First-principles data

DFT (r2SCAN) predicts that monoclinic Pb₃GeO₅ [P2₁] has a ⟨q_Bader⟩(Pb) of 1.33 e, a ⟨q_Bader⟩(Ge) of 2.42 e and a ⟨q_Bader⟩(O) of -1.28 e.